First-principles data

Task: estimate the r2SCAN+rVV10 result for a Pca2_1 Hf0.5Zr0.5O2 (111) slab in vacuum (3 cation layers) (P ∥ c, alternating Hf/Zr planes, unpassivated) (remark: not checked against measurements).
Answer: average cation Bader charge in cation layer 1 (counted from the positive polar surface) 2.64 e, average cation Bader charge in cation layer 2 (counted from the positive polar surface) 2.68 e and average cation Bader charge in cation layer 3 (counted from the positive polar surface) 2.64 e